1. gaseous ZrF4(thf)⁻, doublet, anion of: tetrafluoro(tetrahydrofuran)zirconium: ωB97X-D3(BJ) (remark: the ion is at best metastable) zero-point energy 3.439 eV
2. gaseous Mo(CO)4(NMe3)⁻, doublet, anion of: tetracarbonyl(trimethylamine)molybdenum: ωB97X-D3(BJ) zero-point energy 4.237 eV
3. gaseous SiF(OH)3⁺, doublet, cation of: fluorotrihydroxysilane: ωB97X-D3(BJ) zero-point energy 1.234 eV, lowest normal-mode frequency (harmonic) 174 1/cm, ω_max (harmonic) 3888 1/cm
4. gaseous Si(NMe2)⁺, singlet, cation of: (dimethylamido)silicon: ωB97X-D3(BJ) zero-point energy 2.261 eV
5. gaseous TeH(OEt), name: ethoxohydridotellurium: ωB97X-D3(BJ) zero-point energy 2.099 eV
6. gaseous ZnMe(GeH3), name: (germyl)(methyl)zinc: ωB97X-D3(BJ) zero-point energy 1.595 eV
7. gaseous Ga(allyl)Me, name: (allyl)(methyl)gallium: ωB97X-D3(BJ) zero-point energy 2.861 eV
8. gaseous WF4(OH)⁺, singlet, cation of: tetrafluoro(hydroxo)tungsten: ωB97X-D3(BJ) zero-point energy 0.606 eV, lowest normal-mode frequency (harmonic) 22 1/cm, ω_max (harmonic) 3750 1/cm
9. gaseous SiFClI⁺, singlet, cation of: chlorofluoroiodosilyl radical: ωB97X-D3(BJ) zero-point energy 0.172 eV
10. gaseous MoCp2Br⁺, singlet, cation of: bromobis(cyclopentadienyl)molybdenum: ωB97X-D3(BJ) (remark: a ground state's spin is unsure) zero-point energy 4.733 eV
11. gaseous ZnMe2(SMe2)⁻, doublet, in loosely held pieces, anion of: (dimethyl sulfide)dimethylzinc: ωB97X-D3(BJ) (remark: the ion is at best metastable) zero-point energy 3.785 eV
12. gaseous ZnH(OMe)⁻, doublet, anion of: hydrido(methoxo)zinc: ωB97X-D3(BJ) (remark: the ion is at best metastable) zero-point energy 1.214 eV, lowest normal-mode frequency (harmonic) 49 1/cm, ω_max (harmonic) 2947 1/cm
13. gaseous SiF3(OSiH3), name: trifluoro(siloxy)silane: ωB97X-D3(BJ) zero-point energy 1.101 eV
14. gaseous MnI(CO)3⁻, doublet, anion of: tricarbonyliodomanganese: ωB97X-D3(BJ) zero-point energy 0.681 eV, lowest normal-mode frequency (harmonic) 34 1/cm, ω_max (harmonic) 2059 1/cm
15. gaseous Nb(NtBu), name: (tert-butylimido)niobium: ωB97X-D3(BJ) zero-point energy 3.447 eV
16. gaseous GaCl2(StBu)⁻, doublet, anion of: (tert-butanethiolato)dichlorogallium: ωB97X-D3(BJ) zero-point energy 3.437 eV